Computed values

At the DFT-PBEsol level, interstitial N at the metastable form of the coincidence interface of RuAl(110) with O-terminated α-quartz SiO2(0001) (one solute per 1.26 nm² of interface, lattice-matched at 10:6 surface cells with a 0° twist, mismatch strain of 1.1% and -1% taken up by SiO$_{2}$) (remark: the same calculation in r2SCAN missed its lab check; an idealized interface, with no sites tried inside the SiO2; the partner has distorted; the clean interface may be only metastable; the interface was relaxed in a higher electronic state; the conductor would break within itself first; the fracture surfaces are metastable; the bare oxygen-rich face may have a lower form) shows a solute-induced change in the work of separation per solute atom in the Rice-Wang model, solute on the RuAl side after fracture (negative = embrittling) of -0.22 eV.

At the rev-vdW-DF2 level, the reaction NiCl$_{2}$* + H* → NiCl* + HCl* on Si-terminated NiSi$_{2}$(111) precovered with 7.8 H per nm² (1.15 nm² of surface per periodic cell) (remark: this method puts whole depositions too far uphill; the layer rearranges into a higher form than its reference, and a lower one may exist; it may split as it lands; an adsorbed state may be short-lived) shows a reaction energy relative to isolated adsorbed species, without coadsorbate interactions of 0.24 eV.

At the r2SCAN ΔSCF on HSE06 geometries level, an N atom (bonded to 1 H at 1.00 Å and 3 Ga at 1.96 Å; bonded to the added H; 1.4 Å into the GaN from the interface at the Ga face (0001) of GaN) at interstitial H (charge +1; 2.4 Å into the GaN from the interface at the Ga face (0001) of GaN) in a stack of Al$_{0.25}$Ga$_{0.75}$N/GaN(0001) with the Al$_{0.25}$Ga$_{0.75}$N coherently strained to the substrate (remark: atoms' shifts narrowly missed their lab check; one small model of the interface; the alloy is an ordered stand-in) shows a N 1s core-level shift relative to the same atom in the defect-free structure of 1.26 eV.

According to r2SCAN+rVV10, the etch step *Al + *OH + HBr(g) → *Al-Br + H2O(g) (HBr turning OH into H2O) on hydroxylated α-Al2O3(0001), with 5.1 terminal OH and 5.1 bridging OH per nm² (1.37 nm² cell) (remark: other bonds change too; the saddle covers only a later part of the step) has a zero-point correction to the activation barrier (from the start of the path) of 0.02 eV and a change in zero-point energy from the separated reactants to the transition state of 0.17 eV.

According to DFT-r2SCAN, InGaZnO$_{4}$ (space group R3m) doped with 3.1×10²¹ cm⁻³ Br on 6.25% of the O sites (Ga and Zn in separate layers, periodic neutral dopants, site beside 1 Ga and 3 Zn, undoped r2SCAN lattice, site symmetry 3m, no SOC) (remark: the same calculation in HSE06 missed its lab check; the structure may be peculiar to so small a cell) has a Burstein–Moss shift of the undoped host at the same electron concentration in the rigid-band approximation of 1.984 eV, an optical effective mass of the undoped host in the rigid-band approximation at the same electron concentration of 0.659 m₀ and an unscreened Drude plasma frequency of the pure host with equivalent rigid-band electron doping of 2.53 eV.

At the PBEsol with a finer k-mesh on r2SCAN+rVV10 geometries level, the Au(001)/PbTiO$_{3}$(001)/SrRuO$_{3}$(001) capacitor, listed top to bottom, with SrO-ended SrRuO$_{3}$ and tetragonal P4mm PbTiO$_{3}$, in short circuit (17 cation planes with TiO$_{2}$ terminal layers, cubic perovskite SrRuO$_{3}$ plus fcc Au taking the film's in-plane lattice constant, abrupt single-domain, negative polarization bound charge at the top interface) (remark: the same calculation in HSE06 missed its lab check; the top electrode is strained by up to 5.7%; sensitive to the k-mesh; carriers spilled into the film in r2SCAN+rVV10, so barriers and fields reflect a pinned band edge, not the interface) shows an electron barrier height for polarization directed away from the interface of 0.89 eV, a φ$_{Bn}$ at the interface where P points from the film into the electrode of -0.26 eV, a hole Schottky barrier height with polarization pointing away from the interface of 0.72 eV and a hole Schottky barrier height with polarization pointing toward the interface of 1.87 eV.

At the HISS level, an O vacancy with 2 N in place of 2 O beside it near the interface of amorphous SiO$_{2}$ on amorphous InGaZnO$_{4}$ (z = 1.3 Å into amorphous InGaZnO$_{4}$, with z = 0 at interface 1) (remark: one site in one model; a metastable level in HSE06; the glass itself may hold the carrier; the defect moves or rebonds away from this site; a nearby site is lower; a lower state of another sort isn't counted; includes a wider rearrangement of the stack; an unsure charge correction; the same calculation in HSE06 missed its lab check) shows an ε(+5/+4) − E$_{VBM}$, a-InGaZnO$_{4}$ of 2.86 eV.

At the RPBE//rev-vdW-DF2 level, CH$_{3}$CH$_{2}$OH adsorbed on the (111) face of iridium with an existing adlayer of 3.1 acac/nm² (1.61 nm² cell, acac: acetylacetonate) (remark: the same calculation in rev-vdW-DF2 missed its lab check on clean surfaces; the layer has a lower arrangement that the search missed; the search may have missed a lower arrangement of the layer) shows an E$_{ad}$ (negative = bound) of 1.14 eV.

According to r2SCAN on HSE06 geometries, Al on Si's site next to Se on Si's site in diamond cubic Si (Fd-3m) (charge 0, spin 1/2, about C3v symmetry) (remark: probably depends on the cell's size) has an integrated spin density summed over all Al sites of 0.02 electrons, an integrated spin density summed over all Se sites of 0.03 electrons and an integrated spin density summed over all Si sites of 0.95 electrons.

According to DFT-HSE06, Cd on Al's site in InAl3As4 (P-43m) (an ordered alloy) (remark: a less sure level; not checked against measurements) has a transition level ε(0/−) measured from the VBM of 0.31 eV and a transition level ε(0/−) measured down from the CBM of 1.84 eV.

At the optB88-vdW//rev-vdW-DF2 level, the surface reaction Si$_{3}$H$_{8}$* → SiH$_{3}$SiHSiH$_{3}$* + H* over PtSi(011), Si-terminated, axes b < a < c, with a preadsorbed Si density of 15.8 per nm² (1.58 nm² of surface per periodic cell) (remark: the same calculation in rev-vdW-DF2 missed its lab check on clean surfaces' barriers; the surface itself rearranges; the layer rearranges into a lower form than its reference; an adsorbed state may be short-lived; the search may have missed a lower arrangement of the layer) shows a reverse E$_{a}$ relative to isolated adsorbed products of 2.22 eV.

At the ωB97X-D3(BJ) level, the pre-reaction complex of the gas-phase ligand exchange HfH$_{2}$I$_{2}$ + SiH$_{4}$ → HfH$_{3}$I + SiH$_{3}$I (spin-zero state) shows a molar entropy at 298 K and 1 bar referenced to the isolated reactants of -146.2 J/(mol K), a length of the additional Hf-Si bond between the two reactants of 2.81 Å, a Mayer bond order of the additional Hf–Si bond between the two reactants of 0.41, a length of the additional Hf-H bond between the two reactants of 2.22 Å, a Mayer bond order of the additional Hf–H bond between the two reactants of 0.16 and a total Hirshfeld charge of the reactant 1 fragment of -0.18 e.

According to r2SCAN on r2SCAN+rVV10 geometries, a surface C atom (bonded to 3 Si, and to Si of the adsorbate; 0.1 Å above the adsorbate-free surface's top heavy atom) beside reacted SiMe3(NMe2) (split into C4H12NSi (on C and Si) and CH3 (on Si)) on bare 4H-SiC(11$\bar{2}$0) (adsorbate coverage of 0.93 per nm²) (remark: other products may be lower) has a Q$_{Bader}$ of C (ground state) of -2.73 e and a Q$_{Bader}$ of C (final state, incl. core-hole charge) of -2.37 e.

At the HSE06 on r2SCAN geometries level, a Zn atom (bonded to 4 O; 2.78 Å from the defect) at interstitial H (charge -1; as H on metal; nearest metals Zn at 1.8 Å, In at 2.0 Å, Zn at 2.8 Å, Zn at 3.0 Å and In at 3.0 Å) in In-Zn-O in the amorphous phase (In:Zn at. ratio 1:2) (remark: such values missed their lab check; a learned potential made the glass; usually not the lowest form at this charge) shows an electric quadrupole interaction constant C_Q(⁶⁷Zn) of 16.1 MHz.

At the DFT-r2SCAN level, an extra Ir atom in amorphous ZrO2 (charge 0, mean over cells' lowest sites) (remark: a learned potential made the glass) shows a Bader charge of Ir of 0.09 e and a spin moment of the whole cell (N↑ − N↓) of 1 μ_B.

According to DLPNO-CCSD(T)/CBS//B3LYP-D4 plus ωB97M-V/SMD solvation, the breaking of the boron–oxygen bond of B(OH)$_{2}$–OSi(OH)$_{3}$, a molecular model of borosilicate glass, by the F⁻ anion in water (2 additional explicit H₂O, etchant at 1 mol L⁻¹, associative reaction path) (remark: this method missed its lab check; the change with temperature is unreliable) has a log10 of the Eyring rate constant per bond (s⁻¹) at 80 °C and 1 M etchant of 2.0.